Within MACE-MPA-0 (machine-learned potential), Hf<sub>2</sub>V<sub>2</sub>N<sub>3</sub> in I4/mmm is found to have an elastic constant C<sub>44</sub> of 78.41 GPa, a VRH Poisson's ratio of 0.293, a v<sub>L</sub> (polycrystal) of 5.787 km/s, an aggregate shear-wave velocity V<sub>S</sub> of 3.129 km/s and a Debye temperature (elastic) of 457.7 K.